Ca3Pd12Bi (P4/mmm, No. 123) / r2SCAN / reflectivity (450 nm) 52 % / reflectivity (550 nm) 55 % / reflectivity (633 nm) 57 % / reflectivity (650 nm) 57 %